[HSE06 ΔSCF on r2SCAN geometries] amorphous InGaZnO4 quenched at 270 K/ps, O atom (neighbours In at 2.18 Å (which has 5 O), In at 2.22 Å (5 O), In at 2.26 Å (6 O), In at 2.27 Å (5 O)), no defects, quench #8 (remark: not checked against measurements; a learned potential made the glass): core-level O 1s binding-energy shift (relative to its element's mean in the defect-free film) = -0.30 eV
[rev-vdW-DF2] reaction AlH2(dmap)* → AlH2* + dmap* on Al-terminated θ-CuAl2(001), dmap: 1-dimethylamino-2-propoxide (remark: this method puts whole depositions too far uphill): reaction energy (each species adsorbed separately) = 0.28 eV
[r2SCAN meta-GGA] amorphous In-Zn oxide (In:Zn = 5:1), In atom (bonded to 6 O; 2.69 Å from the defect) at an O vacancy holding one H (charge +1; as H on metal; the missing O was bonded to 4 In; nearest metals In at 2.2 Å, In at 2.3 Å, In at 2.5 Å, In at 2.7 Å and Zn at 2.9 Å) (remark: not checked against measurements; a learned potential made the glass; without the cell's charged background, about 0.2 eV higher per unit of positive charge; with the core hole its sign may differ): initial-state In 1s binding-energy shift (relative to its element's mean in the defect-free film) = 0.38 eV, initial-state In 1s binding-energy shift (relative to the same atom without the defect) = -0.20 eV
[r2SCAN meta-GGA] Rh (rhodium) (Fm-3m), Rh-site Ca at the (111) ISF (remark: this method missed its lab check): change in the fault energy per 1% of sites (estimated for a dilute random solution) = -19.4 mJ/m²
[r2SCAN on HSE06 geometries] sinoite (disilicon dinitride oxide), O_N-V_N associate, charge -1, spin 1/2, about C1 symmetry, nucleus: Si with 1 O at 1.65 Å, 2 N at 1.75 to 1.77 Å and 1 Si at 2.25 Å, 2.25 Å from the atom with the most spin: net spin on the atom (in its Voronoi cell) = 0.071 electrons
[RPBE] Cl at the Mo(110)/β-Si3N4(0001) coincidence interface, one solute per 1.05 nm² of interface, lattice-matched at 15:2 surface cells with a 19.5° twist, mismatch strain of 3.6% and 1.5% taken up by Si3N4 (remark: the same calculation in r2SCAN missed its lab check; an idealized interface, with no sites tried inside the Si3N4; the fracture surfaces are metastable; includes a transfer of charge that parted faces wouldn't have): Rice-Wang change in the work of separation per solute atom (negative if embrittling) (solute on the Si3N4 fracture surface) = -2.75 eV
[r2SCAN meta-GGA] a-InGaZnO (In:Ga:Zn = 4:2:3), O atom (bonded to 2 In and 1 Ga; 3.55 Å from the defect) at an O vacancy (charge +2; the missing O was bonded to 1 In, 1 Ga and 2 Zn; nearest metals Zn at 2.3 Å, Zn at 2.3 Å, Ga at 2.9 Å, Ga at 3.2 Å and In at 3.7 Å) (remark: not checked against measurements; a learned potential made the glass; includes a lasting rearrangement of the glass; without the cell's charged background, about 0.2 eV higher per unit of positive charge; with the core hole its sign may differ): initial-state O 1s binding-energy shift (relative to its element's mean in the defect-free film) = -0.15 eV, initial-state O 1s binding-energy shift (relative to the same atom without the defect) = -0.17 eV
[scalar-relativistic r2SCAN] isolated Si⁰–Sb⁰ atom pair, energetically lowest electronic state obtained (remark: the basis may hold a barely bound electron too tightly): energy of the next electron configuration found above the lowest (0.4 Å apart) = 0.03 eV
[LAK on r2SCAN geometries] a-InGaZnO (In:Ga:Zn = 1:3:6), H atom (neighbours In at 1.76 Å (which has 4 O), Zn at 1.91 Å (4 O); nearest O at 2.34 and 2.77 Å) at an O vacancy holding one H (charge 0; as H on metal; the missing O was bonded to 1 In and 2 Zn; nearest metals Zn at 1.8 Å, In at 2.2 Å, Zn at 2.5 Å, Zn at 2.8 Å and Zn at 3.0 Å) (remark: not checked against measurements; a learned potential made the glass; it may ionize in a larger cell; this form is never the stable one in HSE06): isotropic ¹H hyperfine coupling = 8.4 MHz, principal ¹H hyperfine value (smallest in size) = 6.8 MHz, principal ¹H hyperfine value (middle in size) = 7.4 MHz, principal ¹H hyperfine value (largest in size) = 10.8 MHz
[r2SCAN+rVV10] column-ordered Sc-substituted AlN (16.7% of cations, whole columns along c) in the layered hexagonal structure with the buckling fixed at zero, Al40Sc8N48 supercell, cell shape and volume relaxed to zero stress: mean Bader charge of Al = 2.52 e, mean Bader charge of Sc = 1.89 e, mean Bader charge of N = -2.41 e
[DLPNO-CCSD(T)/CBS//B3LYP-D4 plus ωB97M-V/SMD solvation] the aqueous reaction H3PO4 + Ge(OH)3(OGeF3) → P(O)(OH)2(OGeF3) + Ge(OH)4, undissociated molecules at 1 mol/L in pure water, no explicit solvent (remark: checked against only a few measurements): Gibbs energy of reaction at 25 °C = 15.6 kJ/mol
[HSE06 hybrid DFT] wurtzite AlN with In on 4.17% of the cation sites and Gd on 4.17% of the cation sites, stress-free, one quasi-random Al44In2Gd2N48 cell: longitudinal sound speed along c at open circuit = 9.92 km/s
[HISS] O at an interstitial site in amorphous In-Ga oxide (In:Ga = 1:5 at. ratio), where, in charge state 0, a peroxide bond joins an O with 1.91 and 2.04 Å bonds to Ga and an O with 2.08 and 2.21 Å bonds to Ga, E_F at the conduction band bottom, referenced to half the energy of O2 (remark: a learned potential made the glass; not checked against measurements, and a related check on crystals missed; a single hole may be bound too weakly; one site in one model; includes a lasting rearrangement of the glass): formation energy (charge -1) = -0.60 eV
[RPBE//r2SCAN+rVV10] clean Mo(110) surface, reaction C2H5S* + H2 → C2H6S + H* at a full inhibitor layer of diethyl sulfide (bound by Et2S → C2H5S* + C2H5*; 2.6 per nm²), supercell area of 1.54 nm² (remark: r2SCAN+rVV10 missed its lab check on layers' densities and losses; the reference surface relaxed to a lower form): reaction energy (from the separated reactants to the adsorbed products) = 0.69 eV, reaction energy (from the separated reactants to the separated products) = 0.85 eV, desorption energy of the gaseous product = 0.16 eV
[LAK ΔSCF on r2SCAN geometries] a-InZnO (In:Zn = 2:1), random atom, defects: none (remark: not checked against measurements; a learned potential made the glass): core-level O 1s binding-energy shift (relative to its element's mean in the defect-free film, highest of 16 sites) = 0.39 eV, scatter (1σ) of the core-level O 1s binding-energy shift (over 16 sites) = 0.26 eV, core-level O 1s binding-energy shift (relative to its element's mean in the defect-free film, mean over the 3 sites where it's bonded to 2 In and 2 Zn) = -0.16 eV, core-level O 1s binding-energy shift (relative to its element's mean in the defect-free film, mean over the 3 sites where it's bonded to 3 In and 1 Zn) = 0.18 eV, core-level O 1s binding-energy shift (relative to its element's mean in the defect-free film, mean over the 4 sites where it's bonded to 4 In) = 0.16 eV, core-level O 1s binding-energy shift (relative to its element's mean in the defect-free film, mean over the 3 sites where it's bonded to 1 In and 3 Zn) = -0.05 eV
[r2SCAN+rVV10] clean Co(0001) surface, reaction aniline → NHPh* + H* (by N-H scission), supercell area of 0.84 nm²: N-H distance at the transition state (a bond that the reaction breaks) = 1.51 Å, lower bound on the transition state's imaginary frequency = 1163 cm-1, zero-point correction to the transition-state energy (relative to the separated reactants) = -0.26 eV